{"compound": "planar-constrained hexagonal h-Al0.75Sc0.25N with 4.17% of the cations replaced by Mg and 4.17% by Si", "system": "no applied stress, one SQS realization with cell contents Al32Sc12Si2Mg2N48", "method": "r2SCAN+rVV10", "effective coordination number (ECN) of Al": 4.6, "average length of bonds to Al [angstrom]": 1.966, "effective coordination number (ECN) of Si": 4.4, "average length of bonds to Si [angstrom]": 1.848, "effective coordination number (ECN) of Sc": 4.9, "average length of bonds to Sc [angstrom]": 2.105}
{"compound": "rock salt Al0.75Sc0.25N with Mg on 8.33% of the cation sites and Zr on 8.33% of the cation sites", "system": "stress-free, one quasi-random Al28Sc12Zr4Mg4N48 cell", "method": "r2SCAN+rVV10", "effective coordination number (ECN) of Al": 5.8, "average length of bonds to Al [angstrom]": 2.073, "effective coordination number (ECN) of Sc": 5.9, "average length of bonds to Sc [angstrom]": 2.173, "effective coordination number (ECN) of Mg": 5.9, "average length of bonds to Mg [angstrom]": 2.184}
{"compound": "beryllium and tin co-doped zinc blende AlN, 16.7 at.% Be and 16.7 at.% Sn on the cation sublattice", "system": "no applied stress, one SQS realization with cell contents Al32Be8Sn8N48", "method": "r2SCAN+rVV10", "effective coordination number (ECN) of Al": 4.0, "average length of bonds to Al [angstrom]": 1.892, "effective coordination number (ECN) of Sn": 4.0, "average length of bonds to Sn [angstrom]": 2.043, "effective coordination number (ECN) of Be": 3.9, "average length of bonds to Be [angstrom]": 1.825}
{"compound": "O-deficient, Al-doped monoclinic ZrO2 (P21/c), 12.5% of cation sites holding Al and 3.12% of O sites empty for charge neutrality", "system": "coherent with the (001) plane of the polar phase at +2% biaxial strain, in its own most stable orientation, one SQS supercell (Zr28Al4O62)", "method": "r2SCAN+rVV10", "effective coordination number (ECN) of Al": 5.3, "average length of bonds to Al [angstrom]": 1.907, "effective coordination number (ECN) of Zr": 6.4, "average length of bonds to Zr [angstrom]": 2.126, "effective coordination number (ECN) of O": 3.2, "average length of bonds to O [angstrom]": 2.094}
{"compound": "Al,Gd-codoped polar orthorhombic (Pca2_1) HfO2 with Al on 6.25% and Gd on 6.25% of the cation sites and compensating vacancies on 3.12% of the O sites", "system": "no applied stress, one SQS realization with cell contents Hf28Al2Gd2O62", "method": "r2SCAN+rVV10", "remark": "the polar phase is strongly distorted", "effective coordination number (ECN) of Al": 4.6, "average length of bonds to Al [angstrom]": 1.863, "effective coordination number (ECN) of Hf": 6.5, "average length of bonds to Hf [angstrom]": 2.123, "effective coordination number (ECN) of Gd": 7.0, "average length of bonds to Gd [angstrom]": 2.334}
{"compound": "planar-constrained hexagonal h-Al0.67Sc0.33N with 2.08% of the cations replaced by Mg and 2.08% by Si", "system": "no applied stress, one SQS realization with cell contents Al30Sc16SiMgN48", "method": "r2SCAN+rVV10", "effective coordination number (ECN) of Al": 4.6, "average length of bonds to Al [angstrom]": 1.977, "effective coordination number (ECN) of Sc": 4.9, "average length of bonds to Sc [angstrom]": 2.109, "effective coordination number (ECN) of Mg": 4.6, "average length of bonds to Mg [angstrom]": 2.111}
{"compound": "wurtzite AlN with In on 8.33% of the cation sites and Gd on 8.33% of the cation sites", "system": "stress-free, one quasi-random Al40In4Gd4N48 cell", "method": "r2SCAN+rVV10", "effective coordination number (ECN) of Al": 4.0, "average length of bonds to Al [angstrom]": 1.905, "effective coordination number (ECN) of In": 4.0, "average length of bonds to In [angstrom]": 2.128, "effective coordination number (ECN) of Gd": 4.0, "average length of bonds to Gd [angstrom]": 2.220}
{"compound": "layered hexagonal (held flat) AlN with Y on 33.3% of the cation sites", "system": "clamped to the wurtzite phase's (0001) plane at -1% biaxial strain, one quasi-random Al32Y16N48 cell", "method": "r2SCAN+rVV10", "effective coordination number (ECN) of Al": 3.4, "average length of bonds to Al [angstrom]": 1.842, "effective coordination number (ECN) of Y": 4.1, "average length of bonds to Y [angstrom]": 2.184, "effective coordination number (ECN) of N": 2.8, "average length of bonds to N [angstrom]": 1.878}
{"compound": "zinc blende AlN with Ca on 8.33% of the cation sites and Sn on 8.33% of the cation sites", "system": "stress-free, one quasi-random Al40Ca4Sn4N48 cell", "method": "r2SCAN+rVV10", "effective coordination number (ECN) of Al": 4.0, "average length of bonds to Al [angstrom]": 1.901, "effective coordination number (ECN) of Sn": 4.0, "average length of bonds to Sn [angstrom]": 2.055, "effective coordination number (ECN) of Ca": 4.0, "average length of bonds to Ca [angstrom]": 2.244}
{"compound": "zinc blende AlN with Fe on 16.7% of the cation sites", "system": "stress-free, one quasi-random Al40Fe8N48 cell", "method": "r2SCAN+rVV10", "remark": "an electronic state is unsure", "effective coordination number (ECN) of Al": 4.0, "average length of bonds to Al [angstrom]": 1.891, "effective coordination number (ECN) of Fe": 4.0, "average length of bonds to Fe [angstrom]": 1.963, "effective coordination number (ECN) of N": 4.0, "average length of bonds to N [angstrom]": 1.901}
{"compound": "rock salt AlN with Be on 25% of the cation sites and Hf on 25% of the cation sites", "system": "stress-free, one quasi-random Al24Be12Hf12N48 cell", "method": "r2SCAN+rVV10", "effective coordination number (ECN) of Al": 5.5, "average length of bonds to Al [angstrom]": 2.038, "effective coordination number (ECN) of Hf": 5.7, "average length of bonds to Hf [angstrom]": 2.151, "effective coordination number (ECN) of Be": 3.0, "average length of bonds to Be [angstrom]": 1.714}
{"compound": "h-BN-like bulk Al0.67Sc0.33N (layers kept flat) with 4.17% cation-site Hf and 4.17% anion-site C substitution", "system": "no applied stress, one SQS realization with cell contents Al30Sc16Hf2C2N46", "method": "r2SCAN+rVV10", "effective coordination number (ECN) of Al": 4.5, "average length of bonds to Al [angstrom]": 1.983, "effective coordination number (ECN) of Sc": 4.8, "average length of bonds to Sc [angstrom]": 2.117, "effective coordination number (ECN) of Hf": 4.9, "average length of bonds to Hf [angstrom]": 2.109}